Calculated properties

crystal; symmetry; case; method; result
tetragonal MoO6W; No. 103; +1% equibiaxial strain in (110); DFT (PBEsol); "strain-induced change in total energy 1.690 meV per atom; average in-plane stress (tensile positive) 1.923 GPa"
monoclinic Ge3SnTe4; No. 12; -1.2% strain applied along the [100] axis; DFT-LDA; "strain-induced change in total energy 0.847 meV per atom; uniaxial tensile stress (negative in compression) -0.778 GPa"
rutile SnO2; P42/mnm; -1.5% uniaxial strain along [001]; revPBE; "strain-induced change in total energy 2.486 meV per atom; uniaxial tensile stress (negative in compression) -4.056 GPa"
6H-zinc sulfide; -; -4.5% strain applied along the [0001] axis; Stillinger-Weber (force field); "strain-induced change in total energy 9.882 meV per atom; uniaxial tensile stress (negative in compression) -3.877 GPa"
TiTa2NbO8; Immm; +2% uniaxial strain along [100]; PET-OMat-S (machine-learned potential); "strain-induced change in total energy 2.413 meV per atom; uniaxial tensile stress (negative in compression) 3.230 GPa"
MgTiO3; C2/m; +2% biaxial strain in the (001) plane; DFT (PBEsol); "strain-induced change in total energy 6.673 meV per atom; average in-plane stress (tensile positive) 5.059 GPa"
hexagonal Ga3NO3; No. 176; -2.4% equibiaxial strain in (10-10); GFN1-xTB (tight binding); "strain-induced change in total energy 7.653 meV per atom; average in-plane stress (tensile positive) -3.672 GPa"
orthorhombic Ga2In2P3Sb; No. 35; strained +1.8% in shear between [100] and [010]; DFT (PBE); "strain-induced change in total energy 0.570 meV per atom; shear stress τ 0.400 GPa"